Simulation summary

According to DFT (r2SCAN), Cu3Sn4 [C2/m, #12] has a net magnetic moment of 0.00 μB per atom.
According to DFT (r2SCAN), SrSc2O4 [Cmcm] has a net magnetic moment of 0.00 μB per atom.
At the DFT (r2SCAN) level, AgPtTeO6 [C2/c, #15] shows a net magnetic moment of 0.00 μB per atom.
According to r2SCAN+rVV10, CaZnGa2Ge [I-4m2] has a net magnetic moment of 0.00 μB per atom.
At the r2SCAN+rVV10 level, IrTa9S20 [P-1, #2] shows a net magnetic moment of 0.00 μB per atom.
At the DFT (r2SCAN) level, Ni5Ga2Sb [I4/mmm, #139] (remark: the magnetic order is undecided) shows a net magnetic moment of 0.05 μB per atom.
According to DFT (r2SCAN), NiRu5Al6 [Immm, #71] has a net magnetic moment of 0.00 μB per atom.
At the r2SCAN+rVV10 level, KCdGeAs2 [P-1, #2] shows a net magnetic moment of 0.00 μB per atom.
At the DFT (r2SCAN) level, ordered Zr0.875Ti0.125V2O7 [R-3, #148] shows a net magnetic moment of 0.00 μB per atom.
According to r2SCANh, Zn16Hf7RuO32 [C2/m, #12] (remark: the magnetic order is undecided) has a net magnetic moment of 0.04 μB per atom.
According to DFT (r2SCAN), ScZnGa2 [P4/mmm, #123] has a net magnetic moment of 0.00 μB per atom.
At the DFT (r2SCAN) level, TlNiS [P4/nmm, #129] (remark: the magnetic order is undecided) shows a net magnetic moment of 0.00 μB per atom.
According to r2SCAN+rVV10, TiCuGa2 [P4/mmm] has a net magnetic moment of 0.00 μB per atom.
At the DFT (r2SCAN) level, ThTiGe3 [P63/mmc] shows a net magnetic moment of 0.00 μB per atom.
At the hybrid DFT (HSE06) level, zinc diazide (Zn(N3)2) [C2, #5] shows a net magnetic moment of 0.00 μB per atom.
At the r2SCAN+rVV10 level, BaCuScSe3 [Cmcm] shows a net magnetic moment of 0.00 μB per atom.
According to DFT (r2SCAN), W3Si4 [I4mm, #107] has a net magnetic moment of 0.00 μB per atom.
According to DFT (r2SCAN), Tb2Ni2Sn [P4/mbm, #127] (remark: 4f moments left out) has a net magnetic moment of 0.00 μB per atom.
According to DFT (r2SCAN), RaPd2Sb [Pnma, #62] has a net magnetic moment of 0.00 μB per atom.
According to HSE06+D3, In2GeSe4 [C2/m, #12] has a net magnetic moment of 0.00 μB per atom.
At the r2SCAN+rVV10 level, In2Te [P-3m1, #164] shows a net magnetic moment of 0.00 μB per atom.
According to r2SCAN+rVV10, scheelite-type lutetium vanadate has a net magnetic moment of 0.00 μB per atom.
According to DFT (r2SCAN), HfTi2N4 [Cmcm, #63] has a net magnetic moment of 0.00 μB per atom.
At the r2SCAN+rVV10 level, CeInSb2 [C2221, #20] (remark: the magnetic order is undecided) shows a net magnetic moment of 0.23 μB per atom.